DFT results

Task: estimate the r2SCAN result for Bi_{Te} (next to 3 Pb and 3 Sn) in Pb₃Sn₂HgTe₆ (No. 2) (site fraction 1/18).
Answer: near-Fermi-level density of states (DOS, window half-width ≈ 0.4 eV) 0.289 states/eV per atom

Q: What does HSE06 give for Ti_{Al}⁰ in TiNb₅Al₂C₄ (No. 164) (periodic cell with 48 atoms)?
A: The near-Fermi-level density of states (DOS, window half-width ≈ 0.4 eV) is 0.269 states/eV per atom.